GGA-PBEsol predicts that a copper-for-nickel substitution in Co3Ni2Si10 (space group P-1) (1 out of 4) has an average DOS within approximately ±0.4 eV of the Fermi level of 0.208 states/eV per atom. PET-MAD-S 1.6 (machine-learned potential) gives a silicon-for-aluminum substitution in fluorite-type PtAl2 (space group Fm-3m) (1 out of 16) a substitution energy of 0.42 eV. LDA predicts that the (1 1 0) face of NbP (space group I4_1md) (film 5.8 angstroms in thickness) has a γ_surf of 2.63 J/m^2. revPBE predicts that the (1 1 0) face of CsCl-type NiAl (film 4.1 angstroms in thickness) has a γ_surf of 1.73 J/m^2. r²SCAN+D3(BJ)-ATM gives an isolated sheet of WSSe (space group Pm) (1 layer thick) a cleaving energy of 0.35 J/m^2. rev-vdW-DF2 predicts that a sheet of ZnGeSb2 (space group P-4m2) (3 layers) has a vacuum work function of 4.58 eV. LAK predicts that a neutral phosphorus monovacancy in Al2NP (space group P3m1) (-2% biaxial epitaxial strain on (0001) (ordered-phase indexing), 36-atom simulation cell, elemental phases as reference) (remark: doubtful: it includes the strain energy of another functional's geometry) has a ΔEf of 0.82 eV. LDA predicts that Cu3Cd3P4 (space group P-43m) (remark: doubtful: it includes the strain energy of another functional's geometry) has an enthalpy of formation of 0.20 eV atom⁻¹. PBEsol+SOC predicts that PdIn (space group P4/mmm) (under +1% of biaxial strain in the (001) plane) has an average DOS within approximately ±0.4 eV of the Fermi level of 0.371 states/eV per atom. GGA-PBE predicts that L12 CuNi3 has a crystal density of 8.943 g/cm³, an average nearest-neighbor distance of 2.506 Å, a unit cell dimension a of 3.543 Å, an average distance from Ni to its 12 nearest neighbors of 2.506 Å and an average distance from Cu to its 12 nearest neighbors of 2.506 Å. GGA-PBEsol predicts that a neutral silicon monovacancy (next to 1 Ge, 4 Mo, 4 Si and 1 W) in WMoGeSi3 (space group P4mm) (calculated in a cell of 24 atoms) has an average DOS within approximately ±0.4 eV of the Fermi level of 0.359 states/eV per atom. r²SCAN gives SiGe (space group Iba2) an average DOS within approximately ±0.4 eV of the Fermi level of 0.106 states/eV per atom. GGA-PBEsol gives HfTiO4 (space group P2_1) a closest atom–atom distance of 1.883 Å. rigid-ion Morse (force field) gives ScZnAlO4 (space group R3m) (remark: without LO-TO splitting) a highest Γ-point phonon frequency of 1052 cm^-1. GGA-PBE predicts that an indium-for-germanium substitution in Ge3Si3N8 (space group P-6) (1 out of 6) has a unit cell dimension a of 7.995 Å, a c-axis lattice parameter of 3.055 Å, a mean dopant–neighbour distance over the 4 closest atoms of 2.048 Å and a per-atom volume change ΔV/V0 of 3.322 %. r²SCAN+rVV10 gives an antimony-for-tin substitution (3-fold site) in Sn2SiS4 (space group P2_1/c) (1 out of 8) (remark: doubtful: it includes the strain energy of another functional's geometry) a substitution energy of 1.55 eV.